Computed values

In2Al2N3As [No. 8] by r²SCAN => average distance from Al to its 3 nearest neighbors 1.939 Å
ordered NaAlS1.5Te0.5 [No. 5] by r²SCAN => average distance from Al to its 3 nearest neighbors 2.258 Å